Computed values

crystal; space group; case; method; remark; result
tetragonal NiPdIn4; P4/mmm; -; DFT (PBEsol); without LO-TO splitting; highest Γ-point phonon frequency 187 cm⁻¹
tetragonal Fe2CrCSn; P4/mmm; -; DFT (PBEsol); -; "single-crystal elastic constant C13 113.4 GPa; single-crystal elastic constant C33 485.3 GPa; single-crystal elastic constant C44 99.04 GPa; largest local magnetic moment (spin contribution) 1.065 μB; Poisson's ratio (Voigt–Reuss–Hill average) 0.258; polycrystalline longitudinal elastic wave velocity v_l 6.379 km s⁻¹"
tetragonal Hf4Pd; I4/mmm; -; DFT (PBEsol); -; "near-Fermi-level density of states (DOS, window half-width ≈ 0.2 eV) 1.054 states/eV per atom; VRH shear modulus G 47.60 GPa; polycrystalline Young's modulus (Hill) 126.5 GPa; single-crystal elastic constant C11 200.3 GPa; single-crystal elastic constant C12 75.08 GPa; single-crystal elastic constant C13 109.3 GPa"
CuRh2Pt; I4/mmm; -; hybrid DFT (HSE06); -; computed band gap 0.00 eV
orthorhombic Be2SbN3; Cmc21; under an applied pressure of 10 GPa; DFT (LDA); -; "mean electronic dielectric constant ε_∞ 6.196; directionally averaged long-wavelength refractive index 2.489"
monoclinic IrSnSe; P21/c; -; DFT (PBEsol); without LO-TO splitting; highest Γ-point phonon frequency 273 cm⁻¹
Pt3Mg; Pm-3m; -; DFT (r2SCAN); -; "near-Fermi-level density of states (DOS, window half-width ≈ 0.4 eV) 0.744 states/eV per atom; highest phonon frequency at q = 0 for the cell used in the calculation 279.3 cm⁻¹"
Ge3Si; P3m1; -1% biaxial strain in the (0001) plane; N12-SX; -; computed lowest direct band-gap energy E_dir 0.930 eV
Ca4PBiCl2; P2/m; -; DSH; -; computed band gap 1.47 eV
1T-ZrTe2; P-3m1; +3% uniaxial strain along [11-20]; HSE06+D3(BJ); without LO-TO splitting; highest Γ-point phonon frequency 237 cm⁻¹
InAl2P3; Imm2; at 4 GPa; DFT (r2SCAN); without LO-TO splitting; highest Γ-point phonon frequency 472 cm⁻¹
MgCd4O5; I4/m; +2% biaxial strain in the (100) plane, other dimensions held; DFT (PBEsol); doubtful: two programs disagree under PBEsol; strain energy E_s 9.321 meV/atom